Calculated properties

tungsten disulfide (space group P63/mmc), +3.6% biaxial strain in the (0001) plane, other dimensions held by PET-OMat-S+D3(BJ) (machine-learned potential) => total energy per atom referenced to zero strain 37.70 meV per atom, mean biaxial stress (tension positive) 8.991 GPa
wurtzite ZnSe (space group P63mc), +2% biaxial strain in the (0001) plane by Stillinger-Weber (force field) => total energy per atom referenced to zero strain 6.591 meV per atom, mean biaxial stress (tension positive) 2.383 GPa
wurtzite cadmium sulfide, +2% uniaxial strain along [11-20] by MACE-MPA-0+D3(BJ) (machine-learned potential) => total energy per atom referenced to zero strain 0.853 meV per atom, uniaxial stress (+ tensile, − compressive) 0.559 GPa
ZrSnS2Se2, 2D sheet, -1% uniaxial strain along a shortest lattice vector by PBE => total energy per atom referenced to zero strain 0.879 meV per atom, uniaxial stress as force per unit width (positive for tension) -0.657 N/m
Li2HfO3 (space group C2/m), +1% biaxial strain in the (001) plane by PBEsol => total energy per atom referenced to zero strain 2.149 meV per atom, mean biaxial stress (tension positive) 3.180 GPa
HgZnSe2 (space group P3m1), -1.6% biaxial strain in the (10-10) plane by r2SCAN => total energy per atom referenced to zero strain 3.767 meV per atom, mean biaxial stress (tension positive) -1.408 GPa
CoTiF6 (space group Fm-3m), -4.5% biaxial strain in the (001) plane, other dimensions held by MACE-MPA-0 (machine-learned potential) (remark: not the ground state) => total energy per atom referenced to zero strain 49.72 meV per atom, mean biaxial stress (tension positive) -13.21 GPa
Fe2PtNi9 (space group Cmmm), -0.8% uniaxial strain along [100] by PET-OMat-S (machine-learned potential) => total energy per atom referenced to zero strain 0.572 meV per atom, uniaxial stress (+ tensile, − compressive) -2.044 GPa
In2Ga2SeTe3 (space group Fmm2), +3.6% shear strain between [010] and [100] by SevenNet-l3i5 (machine-learned potential) => total energy per atom referenced to zero strain 0.186 meV per atom, shear component of the stress tensor 0.112 GPa
Au2AlPbO4 (space group P-6m2), +3% biaxial strain in the (0001) plane by PET-OMat-S (machine-learned potential) => total energy per atom referenced to zero strain 9.954 meV per atom, mean biaxial stress (tension positive) 3.540 GPa
CdZnS2 (space group P-4m2), +1% uniaxial strain along [110] by Stillinger-Weber (force field) => total energy per atom referenced to zero strain 0.522 meV per atom, uniaxial stress (+ tensile, − compressive) 0.760 GPa
HfZr3O8 (space group C222), +3% biaxial strain in the (100) plane by MACE-MPA-0 (machine-learned potential) => total energy per atom referenced to zero strain 14.04 meV per atom, mean biaxial stress (tension positive) 5.020 GPa